half-Heusler TiIrSb
functional: PET-OMAD-S (machine-learned potential)
K_0: 178 GPa

B4 Ga1 N4 P1 (space group R3m)
functional: PET-MAD-S 1.6 (machine-learned potential)
remark: without LO-TO splitting
maximum zone-center phonon frequency (no LO-TO splitting): 1158 1/cm

Hf1 S3 Se1 Ti1 (space group P3m1)
functional: vdW-DF-cx
atomic volume: 21 Å3/atom

Ge3 Pb6 Sn1 (space group I-4m2)
functional: HSE
density of states within about 0.2 eV of the Fermi energy: 0.183 states/eV per atom

Al1 Li1 Pt1 Ti1 (space group F-43m)
functional: MACE-MPA-0 (machine-learned potential)
atomic volume: 14 Å3/atom

At1 H2 Na3 (space group I4/mmm), +2% biaxial strain in the (001) plane, other dimensions held
functional: rev-vdW-DF2
E_strained − E_unstrained: 2.666 meV per atom
half-trace of the in-plane stress tensor (compression negative): 0.995 GPa

CIN (space group R3m), at 3 GPa
functional: HSE06+D3
calculated direct gap E_g,dir: 5.496 eV

Ag1 I6 Li1 Pb2 (space group R3), at 8 GPa
functional: r²SCAN
cell length a: 7.438 Å
c: 19.09 Å
ρ: 7.029 g cm⁻³
mean nearest-neighbor separation: 2.820 Å
shortest I–neighbor distance in the first coordination shell: 2.732 Å
maximum first-shell I–neighbour separation r_max: 3.167 Å

As1 Ir1 Li1 Sc1 (space group F-43m)
functional: GGA-PBEsol
E_form: -0.8 eV per atom

C15 NbCo2
functional: MACE-MPA-0 (machine-learned potential)
lowest zone-center optical phonon frequency (negative if imaginary): 72.61 1/cm

Ba1 O7 Si2 Zr1 (space group C2)
functional: GGA-PBEsol
E_form: -3.1 eV per atom

cubic perovskite cesium magnesium chloride
functional: HSE06+BSE
binding energy of the lowest zero-momentum exciton: 0.549 eV
energy of the lowest optically active exciton: 5.168 eV
589 nm refractive index with excitonic contributions included: 1.855

NbMoSeTe3 (space group P3m1), +3% biaxial strain in the (0001) plane
functional: rMGGAC
remark: doubtful: the run may have ended in a false, metastable or unconverged electronic or spin state
magnetic moment: 0.0 μB/atom

B1 zirconium nitride, -2.4% biaxial strain in the (111) plane, other dimensions held
functional: r²SCAN
density of states within about 0.2 eV of the Fermi energy: 0.304 states/eV per atom
average electron speed at the Fermi level: 10.71 10⁵ m/s
E_strained − E_unstrained: 27.32 meV per atom
half-trace of the in-plane stress tensor (compression negative): -16.07 GPa

Be1 Cd1 Se5 Zn3 (space group Imm2)
functional: optPBE-vdW
calculated direct gap E_g,dir: 1.146 eV

Al2 Co2 Ge1 Si1 (space group Imma)
functional: GAM
remark: doubtful
atomic volume: 13 Å3/atom

Ta2V2CN3 (space group Pmm2)
functional: AM05
remark: doubtful: the average over energy may be far from the value at the Fermi level itself, and can even change the other way
density of states within about 0.2 eV of the Fermi energy: 0.452 states/eV per atom

Al2 N5 Sc2 Y1 (space group R-3m)
functional: LMBJ
calculated electronic band gap: 1.4 eV

Ba1 O3 Sb1 (space group R-3)
functional: MACE-MPA-0 (machine-learned potential)
second-order elastic constant C44: 46.03 GPa
maximum zone-centre vibrational frequency of the computational cell: 565.4 1/cm
Poisson's ratio (Hill): 0.350
longitudinal sound speed in the polycrystalline material: 5.047 km/s
shear sound speed (polycrystalline): 2.422 km/s
Debye temperature (elastic): 322.1 K

TiCu3 (space group Pmmn), -1% uniaxial strain along [010]
functional: EAM (force field)
atomic volume: 13 Å3/atom

Pd1 V4 (space group Fmmm)
functional: r²SCAN
E_form: -0.1 eV per atom

In1 Lu1 Mg2 Y2 (space group P-3m1)
functional: r²SCAN+SOC
density of states within about 0.2 eV of the Fermi energy: 0.718 states/eV per atom

Cd2 S5 Se1 Zn4 (space group R3m)
functional: Stillinger-Weber (force field)
remark: without LO-TO splitting
maximum zone-center phonon frequency (no LO-TO splitting): 454 1/cm

Ag2 Ga2 S1 Te3 (space group C2), at 1.5 GPa
functional: HSE
atomic volume: 28 Å3/atom